DFT results

When the gas-phase electron-impact dissociative ionization CoI₂ + e⁻ → I⁺ + CoI + 2e⁻ is calculated with CCSD(T)//ωB97X-D3(BJ) (remark: not checked against measurements; includes a large, rough spin-orbit shift), the thermochemical threshold energy at 0 K is 13.25 eV.